Cr2TcAsO6 (space group P1) by r²SCAN+U -> As–O nearest-neighbor distance 1.80 angstrom, Tc–O nearest-neighbor distance 1.90 angstrom, Cr–O nearest-neighbor distance 1.95 angstrom
RbMnAs (space group P4/nmm, #129) by GW (G₀W₀@r²SCAN) -> theoretical E_g (direct) 1.42 eV, theoretical E_g (with SOC) 1.37 eV, VBM quasiparticle weight Z 0.73, spectral weight of the quasiparticle peak at the CBM 0.77
C16H11F3N2O3 (space group P-1, #2) by r²SCAN + spin-orbit coupling -> electronic band gap at the r2SCAN+SOC level 2.63 eV
PbCe4S8 (space group C2/m, #12) by r²SCAN+rVV10 -> mean Bader effective charge Q_B of Pb 1.14 e, mean Bader effective charge Q_B of Ce 1.96 e, mean Bader effective charge Q_B of S -1.12 e
Th4OsRhTe2 (space group P2/m, #10) by r²SCAN+rVV10 -> ε″ (interband, 3 eV) 16, ε″ (interband, 5 eV) 13
Ce3Cu4Sn4 (space group Immm, #71) by r2SCAN -> shortest Cu–Cu distance 2.53 angstrom, Cu–Sn nearest-neighbor distance 2.65 angstrom, Ce–Sn nearest-neighbor distance 3.12 angstrom
Ag3SbS4 (space group Pmn21, #31) by r2SCAN -> barycentre of the filled part of the S 3p band referenced to the valence band edge E_v -3.14 eV
K2MnCl4F2 (space group C2/m, #12) by HSE06 -> theoretical E_g (direct) 2.27 eV
TiSb3(PO4)6 (space group R3, #146) by r²SCAN+U -> stiffness matrix element C11 109 GPa, stiffness matrix element C12 17.0 GPa, stiffness matrix element C13 39.5 GPa, stiffness matrix element C33 83.8 GPa, stiffness matrix element C44 54.7 GPa, stiffness matrix element C14 -4.9 GPa
Ba2UF8 (space group I4/mmm, #139) by r²SCAN+U -> total magnetic moment per atom 0.2 μ_B/atom
Ce(AsO4)F (space group Pnma, #62) by r2SCAN -> 4p orbital population per As atom (occupied states) 1.1, barycentre of the filled part of the As 4p band referenced to the valence band edge E_v -4.19 eV, 2p orbital population per O atom (occupied states) 4.8, barycentre of the filled part of the O 2p band referenced to the valence band edge E_v -1.85 eV, 2p orbital population per F atom (occupied states) 5.4, barycentre of the filled part of the F 2p band referenced to the valence band edge E_v -2.53 eV
ScTi2Ni9 (space group P4/mmm, #123) by r2SCAN -> ε″ (interband, 3 eV) 23, ε″ (interband, 5 eV) 7.4